Simulation summary

crystal, space group, method, theoretical energy band gap [eV]
Ge2Si, "P3m1, No. 156", r2SCAN meta-GGA, 0.8